DFT results

| Crystal | System | Functional | Remark | Result |
|---|---|---|---|---|
| a Ge dangling bond (backed by two Ge and one O) near the interface of GeO2 on Ge(001) | 0.9 Å into the Ge from interface 1, total charge 0, reaction: Ge-H + NH3 → Ge-NH2 + H2 | DFT (r2SCAN) | one path at one site in one model; the bonds that change differ from those named; an end point may not be fully relaxed; may include a change elsewhere in the stack; more than one step, with one saddle converged; not checked against measurements | reverse barrier 1.94 eV |
| θ-TaN(0001), with a full layer of NH in the places of the next N | reaction N-Ta(NtBu)(NEt2)2* + NH2 → N-Ta(NtBu)(NEt2)(NEtCHMe)* + NH3 (hydrogen abstraction by a radical; following N-H* + Ta(NtBu)(NEt2)3 → N-Ta(NtBu)(NEt2)2* + HNEt2; the grafted Ta is bonded to one N of the surface), 0.89 nm² cell | r2SCAN+rVV10 | not checked against measurements; its electronic state is in doubt | reverse barrier (from the adsorbed products) 0.96 eV |
| GaN(0001):Cl (3 Cl per 4 top Ga) | ligand transfer Cl* + HCOOH → HCOO* + HCl, which hands HCOO to a top Ga atom (originally bonded to 3 N and 2 Cl), surface area of 1.05 nm² per cell | ωB97M-V//r2SCAN+rVV10 | r2SCAN+rVV10 missed its lab check on barriers; a higher saddle may lie on the way; other bonds change too; the polar slab has an unscreened field | reverse barrier (from the adsorbed products) -0.03 eV |
| otherwise clean GaSb(110) surface | reaction AsH2* + H* → AsH* + H2(g) (elimination from an adsorbed fragment; the group's H leaves with the other site's H) at two bonded surface atoms (Ga-AsH2 and Sb-H), A = 1.58 nm² per surface cell | r2SCAN+rVV10 | not checked against measurements; the path's product lies well above the lowest | reverse barrier (from the adsorbed products) 0.93 eV |
| Ge dangling bond with two Ge and one Si back-bond near the SiO2/Si0.25Ge0.75(001) interface, the Si0.25Ge0.75 relaxed | 0.5 Å into the Si0.25Ge0.75 from interface 2, total charge 0, reaction: Ge-H + HF → Ge-F + H2 | hybrid DFT (HSE06) | one path at one site in one model; the products have a lower arrangement; not checked against measurements | reverse barrier 1.07 eV; reaction energy (final less initial state) 0.63 eV |
| β-Ga2O3(010) (clean surface) | etch step *GaF + HF(g) → *GaF-F + H (on 1 O), where F is shared with Ga (HF splitting its H-F bond; once the site has reacted with 1 HF), simulation cell of 1.37 nm² | rev-vdW-DF2//r2SCAN+rVV10 | not checked against measurements; a barrierless path may exist; a higher saddle may lie on the way; a lower path may exist; a surface atom is also pulled from its site; the molecule first splits at other atoms; the saddle covers only a later part of the step; the saddle covers only part of the step; the surface is metastable, as it has a lower form | reverse barrier 0.15 eV |
| clean GaAs(111)A-2×2 | reaction GaCl3(g) → GaCl2* + Cl* (dissociative adsorption; GaCl2 goes to the As atom and Cl to the Ga atom) at two bonded surface atoms (bare Ga and bare As), 1.66 nm² cell | rev-vdW-DF2//r2SCAN+rVV10 | r2SCAN+rVV10 missed its lab check on barriers; other bonds change too | reverse barrier 0.58 eV |
| bare monoclinic HfO2(001) | etch step Cl2(g) → Cl (on 1 Hf and 1 O) + Cl (on 2 Hf), with the surface's Hf-O formed, and Hf-O parted (Cl2 breaking its Cl-Cl bond), 1.06 nm² cell | RPBE//r2SCAN+rVV10 | not checked against measurements; a barrierless path may exist; a higher saddle may lie on the way; the saddle covers only a later part of the step; the saddle covers only part of the step; the saddle may be that of another motion; the surface is metastable, as it has a lower form | reverse barrier 0.20 eV |
| SiO2/Si0.5Ge0.5(001) interface with the Si0.5Ge0.5 strained to Si | Si dangling bond (backed by two Si and one Ge, a centre of the Pb family) near the interface, 0.9 Å into the Si0.5Ge0.5 from interface 1, total charge 0, reaction: Si-F + H2O → Si-OH + HF | RPBE | one path at one site in one model; not checked against measurements | reverse barrier 0.83 eV |
| clean zincblende ZnS(110) | etch step *ZnF + HF(g) → *ZnF-F + H (on 1 S) (HF splitting its H-F bond; once the site has reacted with 1 HF), surface area of 1.22 nm² per cell | ωB97M-V//r2SCAN+rVV10 | not checked against measurements; a barrierless path may exist; a higher saddle may lie on the way; the saddle covers only a later part of the step; the saddle covers only part of the step | reverse barrier 0.23 eV |
| low-cristobalite SiO2(101) carrying 4.9 single (Q³) SiOH groups per 100 Å² | reaction Zn-O-H* + SiH(NMe2)3 → Zn-O-SiH(NMe2)2* + HNMe2 (next cycle's ligand exchange; following O-H* + ZnMe2 → O-ZnMe* + CH4 and then O-ZnMe* + H2O → O-Zn(OH)* + CH4; the grafted Zn is bonded to one O and one OH of the surface), in-plane supercell area of 1.63 nm² | r2SCAN+rVV10 | this method missed its lab check on barriers; a higher saddle may lie on the way; the barrier may be largely the molecule's release from another site; the by-product is still bonded; the reference surface relaxed to a lower form | reverse barrier (from the adsorbed products) 0.06 eV |
| O3≡Si• dangling bond near the SiO2/Si0.75Ge0.25(110) interface, with the Si0.75Ge0.25 pseudomorphically strained to Si | 4.3 Å into the amorphous SiO2 from interface 2, total charge 0, reaction: Si-Cl + H2O → Si-OH + HCl | hybrid DFT (HSE06) | one path at one site in one model; an end point may not be fully relaxed; not checked against measurements | reverse barrier 0.49 eV |
| Ge dangling bond with three Ge back-bonds in the near-interface region of Ge(001) covered by Al2O3 | 0.7 Å into the Ge from interface 1, the upper (001) face of Ge against Al2O3, total charge 0, reaction: among the atoms of Ge• + HCl, a step that breaks Ge-Ge, O-H and O-Al and forms Ge-H and Ge-Cl | r2SCAN+rVV10 | one path at one site in one model; a more direct path may be much lower; not checked against measurements | reverse barrier 0.47 eV |
| bare (100) facet of TiN | etch step *NH2 + *NH → *N + NH3(g) (NH3 forming from NH2 and a neighbouring NH; once the site has reacted with 3 HBr), surface area of 1.16 nm² per cell | rev-vdW-DF2//r2SCAN+rVV10 | not checked against measurements; a higher saddle may lie on the way; its electronic state is in doubt; the initial surface may have a lower form; the reference surface relaxed to a lower form; the saddle covers only a later part of the step; the saddle covers only part of the step | reverse barrier (from the adsorbed products) 1.58 eV |
| H/4H-SiC(0001) at a coverage of one H on every surface Si site | etch step (*C)SiF3 + HF(g) → *CH + SiF4(g) (HF breaking the last Si-C back bond; once the site has reacted with 2 HF), simulation cell of 0.98 nm² | RPBE//r2SCAN+rVV10 | r2SCAN+rVV10 missed its lab check on barriers; a higher saddle may lie on the way; may include the relief of strain in an etched pit; on the hexagonally stacked one of this polytype's two terraces; other bonds change too; the saddle covers only a later part of the step; the saddle covers only part of the step | reverse barrier (from the adsorbed products) 4.59 eV |
| Si dangling bond with three Si back-bonds in the near-interface region of Si(001) covered by HfSiO4 | 0.6 Å into the Si from interface 1, the upper (001) face of Si against HfSiO4, total charge +1, reaction: Si-H + H on an anion → bare Si + H2 | hybrid DFT (HSE06) | one path at one site in one model; the H2 is bound to the site; this method missed its lab check | reverse barrier 0.15 eV |
| HfO2/GaN(0001) interface with a nearby oxygen vacancy | 0.8 Å into the amorphous HfO2 from interface 1, the Ga face, (0001), of GaN against HfO2, total charge +1, reaction: H in the O vacancy → the vacancy + H on a nearby anion | hybrid DFT (HSE06) | one path at one site in one model; the products have a lower arrangement; not checked against measurements | reverse barrier 0.71 eV; reaction energy (final less initial state) 1.27 eV |
| bare β-Mo2N(001) | etch step *NH + HF(g) → F (on 1 Mo) + *NH-H (HF splitting its H-F bond; once the site has reacted with 1 HF), 1.44 nm² cell | RPBE//r2SCAN+rVV10 | not checked against measurements; a higher saddle may lie on the way; its electronic state is in doubt; r2SCAN+rVV10's magnetism here may be an artefact; the saddle covers only a later part of the step; the saddle covers only part of the step; the surface is metastable, as it has a lower form | reverse barrier 1.39 eV |
| near-interface O dangling bond back-bonded to three Hf for amorphous HfO2 on monolayer WS2 | 1.8 Å into the amorphous HfO2 from interface 1, total charge 0, reaction: O-H + H′2 → O-H′ + HH′ | r2SCAN+rVV10 | one path at one site in one model; an end point may not be fully relaxed; more than one step, with one saddle converged; the path dips below its end; not checked against measurements | reverse barrier 1.04 eV |
| otherwise clean AlN(10-10) surface | reaction N2H4(g) + H* → N2H3* + H2(g) (exchange with a surface group; the molecule's H atom bonds to the surface group's H atom, and the rest of the molecule stays on the surface) at a surface Al atom, in-plane supercell area of 1.23 nm² | rev-vdW-DF2//r2SCAN+rVV10 | not checked against measurements; a higher saddle may lie on the way; the barrier may be largely the molecule's release from another site; the saddle covers only a later part of the step; the saddle covers only part of the step; the saddle may be that of another motion | reverse barrier (from the adsorbed products) 0.04 eV |